When Co2Si in I4/mmm (on the lattice of Pt2Si) is calculated with DFT (PBE), the ⟨dNN⟩ is 2.494 Å and the mean distance between the cobalt site and the 10 closest atoms is 2.725 Å. When Ga3PAs2 in P3m1 (on the lattice of Al3PAs2) is calculated with DFT (PBE), the ⟨dNN⟩ is 2.429 Å and the mean distance between the gallium site and the 4 closest atoms is 2.449 Å. When InAlO3 in R32 (on the lattice of InGaO3) is calculated with DFT (PBE), the ⟨dNN⟩ is 2.037 Å and the mean distance between the aluminum site and the 6 closest atoms is 2.016 Å. We ran DFT (PBEsol) on ZnSe2O5 in C2/c (on the lattice of CdSe2O5) and found that its ⟨dNN⟩ is 1.753 Å and its mean distance between the zinc site and the 6 closest atoms is 2.194 Å. We ran DFT (PBE) on a 2D form of CrCoSeTe (remark: doubtful) and found that its ⟨dNN⟩ is 2.430 Å, its distance between the outermost atomic planes is 3.055 Å, its lattice parameter a is 3.852 Å, its lattice parameter b is 3.936 Å and its mean distance between the chromium site and the 8 closest atoms is 2.617 Å. We ran DFT (PBEsol) on TaNb2CN2 in P-6m2 (+4.5% biaxial strain in the (0001) plane, other dimensions held) and found that its ⟨dNN⟩ is 2.266 Å, its d_min(N–first shell) is 2.256 Å and its longest N bond length in the first coordination shell is 2.328 Å. When ordered Ta3Ga0.5Al0.5 in Pm-3 (on the lattice of Mo6GaAl) is calculated with DFT (PBEsol), the ⟨dNN⟩ is 2.523 Å and the mean distance between the tantalum site and the 14 closest atoms is 2.858 Å. We ran rev-vdW-DF2 on MnCl2 in C2/m (+4.5% shear strain between [010] and [100]) and found that its ⟨dNN⟩ is 2.497 Å, its d_min(Cl–first shell) is 2.497 Å and its longest Cl bond length in the first coordination shell is 2.548 Å.